Calculated properties

r2SCAN+rVV10 with independent particles and HSE06's gap, at 589 nm predicts that BaHgS2 (space group R-3m, no. 166) has a birefringence Δn at 589 nm for a photon energy below the direct gap of 0.506 and a refractive index at 589 nm (for photon energies below the direct gap) of 2.06. r2SCAN with independent particles and HSE06's gap, at 589 nm gives Hg8Sb3O4F15 (space group P1, no. 1) a birefringence Δn at 589 nm for a photon energy below the direct gap of 0.515 and a refractive index at 589 nm (for photon energies below the direct gap) of 1.90. r2SCAN with independent particles and HSE06's gap, at 589 nm gives Cs2O2 (space group Immm, no. 71) a birefringence Δn at 589 nm for a photon energy below the direct gap of 0.077 and a refractive index at 589 nm (for photon energies below the direct gap) of 1.76. r2SCAN with independent particles and HSE06's gap, at 589 nm predicts that RbBrF6 (space group R-3m, no. 166) has a birefringence Δn at 589 nm for a photon energy below the direct gap of 0.015 and a refractive index at 589 nm (for photon energies below the direct gap) of 1.74. r2SCAN with independent particles and HSE06's gap, at 589 nm gives HgTeO3 (space group Pnma, no. 62) a birefringence Δn at 589 nm for a photon energy below the direct gap of 0.051 and a refractive index at 589 nm (for photon energies below the direct gap) of 2.23. r2SCAN with independent particles and HSE06's gap, at 589 nm predicts that Na3Hg6Sn4F23 (space group P1) has a birefringence Δn at 589 nm for a photon energy below the direct gap of 0.648 and a refractive index at 589 nm (for photon energies below the direct gap) of 1.91. r2SCAN with independent particles and HSE06's gap, at 589 nm gives Hg3SnF6 (space group R-3) a birefringence Δn at 589 nm for a photon energy below the direct gap of 0.992 and a refractive index at 589 nm (for photon energies below the direct gap) of 2.20. r2SCAN with independent particles and HSE06's gap, at 589 nm predicts that Ba8Ti3SiS16 (space group Cm) has a birefringence Δn at 589 nm for a photon energy below the direct gap of 0.012 and a refractive index at 589 nm (for photon energies below the direct gap) of 2.33. r2SCAN with independent particles and HSE06's gap, at 589 nm predicts that AgMoO2(AsO4) (space group P212121) has a birefringence Δn at 589 nm for a photon energy below the direct gap of 0.226 and a refractive index at 589 nm (for photon energies below the direct gap) of 2.16. r2SCAN+rVV10 with independent particles and HSE06's gap, at 589 nm predicts that BaSn2S5 (space group Fd-3m, no. 227) has a birefringence Δn at 589 nm for a photon energy below the direct gap of 0.000. r2SCAN with independent particles and HSE06's gap, at 589 nm gives K4ZrSe4 (space group P-43m, no. 215) a birefringence Δn at 589 nm for a photon energy below the direct gap of 0.000 and a refractive index at 589 nm (for photon energies below the direct gap) of 2.13. r2SCAN with independent particles and HSE06's gap, at 589 nm gives double perovskite LiSr2ReO6 (space group I4/m, no. 87) a birefringence Δn at 589 nm for a photon energy below the direct gap of 0.006 and a refractive index at 589 nm (for photon energies below the direct gap) of 2.34.